{"formula": "tetragonal RuPtNi2Al4", "sg": "P4/mmm", "case": "point defect Cu_Pt, 1 out of 4", "xc": "GGA-PBEsol", "density of states within about 0.4 eV of the Fermi energy [states/eV per atom]": 0.396}
{"formula": "NpAsS", "sg": "P4/nmm", "case": "(100) surface, 5.7 Å film", "xc": "GGA-PBEsol", "workfunction [eV]": 4.0}
{"formula": "hexagonal KLuO2", "sg": "P6_3/mmc", "case": "(11-20) surface plane, 5.0-Å-thick slab", "xc": "r²SCAN+D3(BJ)-ATM", "electron affinity [eV]": 1.2}
{"formula": "Sr2PdGa3", "sg": "P-6m2", "case": "(11-20) surface, 8.7 Å film", "xc": "LDA", "density of states within about 0.2 eV of the Fermi energy [states/eV per atom]": 0.733}
{"formula": "tetragonal Ta4CoAl", "sg": "P4/mcc", "xc": "EAM (force field)", "polycrystalline shear modulus in the Voigt-Reuss-Hill approximation [GPa]": 46.92, "aggregate Young's modulus Y (VRH) [GPa]": 127.7, "stiffness matrix element C11 [GPa]": 222.2, "stiffness matrix element C12 [GPa]": 167.5, "stiffness matrix element C13 [GPa]": 114.9, "stiffness matrix element C33 [GPa]": 171.7}
{"formula": "tetragonal LaGe2TaO8", "sg": "I-4", "case": "point defect In_Ge (site 1 of 2), 1 out of 4", "xc": "r²SCAN", "⟨dNN⟩ (dopant site, 4-fold coordination) [Å]": 2.160, "ΔV_atom/V_atom [%]": 11.53}
{"formula": "rhombohedral Cs3GaF6", "sg": "R-3", "case": "point defect S_F, 1 out of 24", "xc": "r²SCAN", "net spin magnetic moment per cell [μB]": 1, "maximum local spin moment [μB]": 0.639}
{"formula": "tetragonal Hf5Rh4Cu", "sg": "P4/mmm", "case": "(110) surface plane, 9.2-Å-thick slab", "xc": "GGA-PBEsol", "density of states within about 0.2 eV of the Fermi energy [states/eV per atom]": 0.703}